{"compound": "MgSnN2", "space_group": "P3m1", "system": "at 4 GPa", "method": "MACE-MPA-0 (machine-learned potential)", "remark": "without LO-TO splitting", "highest zone-center phonon frequency [cm⁻¹]": 647}
{"compound": "Ni2Cu2CdGe", "space_group": "P-6m2, #187", "method": "revPBE", "density of states within about 0.2 eV of the Fermi level [states/eV per atom]": 0.519}
{"compound": "HfZrNbN3", "space_group": "P3m1, #156", "system": "uniaxially strained by +3% along [0001]", "method": "PET-OMAD-S (machine-learned potential)", "volume [Å³ per atom]": 11}
{"compound": "HfZr2TiSi4", "space_group": "Pmm2, #25", "system": "3 GPa", "method": "DFT (r2SCAN)", "volume [Å³ per atom]": 17}